Calculated properties

YAG (Y3Al5O12), P in an interstitial position, each chemical potential set to the energy per atom of the pure element by r2SCAN with HSE06 band edges (remark: a lower state may be missing; an unsure finite-size correction; not checked against measurements) → defect formation enthalpy with the Fermi energy at midgap 4.38 eV, equilibrium charge state for a mid-gap Fermi level 3 e
cubic SrTiO3, substitutional Mg on the Sr site, each chemical potential set to the energy per atom of the pure element by rev-vdW-DF2 with HSE06 band edges (remark: not checked against measurements) → defect formation enthalpy with the Fermi energy at midgap 2.44 eV, equilibrium charge state for a mid-gap Fermi level 0.00 e
2H-WS2 (space group P63/mmc), P in an interstitial position, each chemical potential set to the energy per atom of the pure element by rev-vdW-DF2 with HSE06 band edges (remark: a lower state may be missing; not checked against measurements) → defect formation enthalpy with the Fermi energy at midgap 3.03 eV, equilibrium charge state for a mid-gap Fermi level -1 e
2H-WSe2, Ti in an interstitial position, each chemical potential set to the energy per atom of the pure element by rev-vdW-DF2 with HSE06 band edges (remark: a lower state may be missing; not checked against measurements) → defect formation enthalpy with the Fermi energy at midgap 2.25 eV, equilibrium charge state for a mid-gap Fermi level 2 e
t-ZrO2, substitutional In on the Zr site, each chemical potential set to the energy per atom of the pure element by rev-vdW-DF2 with HSE06 band edges (remark: not checked against measurements) → defect formation enthalpy with the Fermi energy at midgap 6.14 eV, equilibrium charge state for a mid-gap Fermi level -1 e
zinc-blende AlP, substitutional Si on the Al site, each chemical potential set to the energy per atom of the pure element by r2SCAN with HSE06 band edges (remark: not checked against measurements) → defect formation enthalpy with the Fermi energy at midgap 1.02 eV, equilibrium charge state for a mid-gap Fermi level 1 e
α-Si3N4 (space group P31c), substitutional Al on the Si site, Wyckoff position 6c, 4-fold coordinated by N, mean distance 1.73 Å, elemental reservoirs by r2SCAN with HSE06 band edges (remark: not checked against measurements) → defect formation enthalpy with the Fermi energy at midgap -0.57 eV, equilibrium charge state for a mid-gap Fermi level -1 e
wurtzite CdSe (space group P63mc), substitutional Zr on the Cd site, each chemical potential set to the energy per atom of the pure element by rev-vdW-DF2 with HSE06 band edges (remark: not checked against measurements) → defect formation enthalpy with the Fermi energy at midgap -1.38 eV, equilibrium charge state for a mid-gap Fermi level 2 e
anatase TiO2 (space group I41/amd), La on Ti's site, with the pure elements as reservoirs by HSE06 hybrid DFT (remark: a hybrid suits this metal reservoir poorly; not checked against measurements) → defect formation enthalpy with the Fermi energy at midgap 3.30 eV, equilibrium charge state for a mid-gap Fermi level -1 e, ΔE_f(q = +3) with the Fermi energy at the VBM 0.29 eV, ΔE_f(q = -1) with the Fermi energy at the VBM 5.14 eV
zinc-blende GaSb (space group F-43m), B in an interstitial position, each chemical potential set to the energy per atom of the pure element by HSE06 hybrid DFT (remark: an unsure finite-size correction; a lower state may be missing; the guest may have taken a host atom's site; not checked against measurements) → defect formation enthalpy with the Fermi energy at midgap 3.78 eV, equilibrium charge state for a mid-gap Fermi level 1 e, ΔE_f(q = +1) with the Fermi energy at the VBM 3.34 eV
α-Ga2O3 (space group R-3c), substitutional Si on the O site, each chemical potential set to the energy per atom of the pure element by rev-vdW-DF2 with HSE06 band edges (remark: an unsure finite-size correction; not checked against measurements) → defect formation enthalpy with the Fermi energy at midgap 2.64 eV, equilibrium charge state for a mid-gap Fermi level 4 e
cubic AlSb (space group F-43m), substitutional Mo on the Al site, each chemical potential set to the energy per atom of the pure element by HSE06 hybrid DFT (remark: a hybrid suits this metal reservoir poorly; not checked against measurements) → defect formation enthalpy with the Fermi energy at midgap 3.21 eV, equilibrium charge state for a mid-gap Fermi level 0.00 e, ΔE_f(q = +1) with the Fermi energy at the VBM 2.60 eV, ΔE_f(q = 0) with the Fermi energy at the VBM 3.21 eV, ΔE_f(q = -1) with the Fermi energy at the VBM 4.31 eV, ΔE_f(q = -2) with the Fermi energy at the VBM 5.80 eV